β-Si3N4 [P63/m], P on Si's site next to P on Si's site, charge 0, atom: P with 3 N at 1.72 to 1.77 Å, part of the defect / DFT-r2SCAN / Bader charge of P (ground state) 1.98 e